{"formula": "orthorhombic Ti6Co2Pt", "sg": "No. 71", "xc": "r²SCAN", "interband contribution to ε_2 at 0.5 eV": 72, "interband contribution to ε_2 at 0.75 eV": 54, "interband contribution to ε_2 at 1 eV": 46, "interband contribution to ε_2 at 1.25 eV": 37, "interband contribution to ε_2 at 1.5 eV": 34, "interband contribution to ε_2 at 2 eV": 28}
{"formula": "orthorhombic CaAg3Ge2", "sg": "No. 71", "xc": "r²SCAN", "interband contribution to ε_2 at 0.5 eV": 75, "interband contribution to ε_2 at 0.75 eV": 33, "interband contribution to ε_2 at 1 eV": 18, "interband contribution to ε_2 at 1.25 eV": 15, "interband contribution to ε_2 at 1.5 eV": 11, "interband contribution to ε_2 at 2 eV": 13}
{"formula": "tetragonal CaCu8Zn4", "sg": "No. 139", "xc": "r²SCAN", "interband contribution to ε_2 at 0.5 eV": 107, "interband contribution to ε_2 at 0.75 eV": 63, "interband contribution to ε_2 at 1 eV": 43, "interband contribution to ε_2 at 1.25 eV": 29, "interband contribution to ε_2 at 1.5 eV": 22, "interband contribution to ε_2 at 2 eV": 11}
{"formula": "tetragonal Sr2PdPt4As3", "sg": "No. 115", "xc": "r²SCAN", "interband contribution to ε_2 at 0.5 eV": 36, "interband contribution to ε_2 at 0.75 eV": 27, "interband contribution to ε_2 at 1 eV": 19, "interband contribution to ε_2 at 1.25 eV": 15, "interband contribution to ε_2 at 1.5 eV": 16, "interband contribution to ε_2 at 2 eV": 15}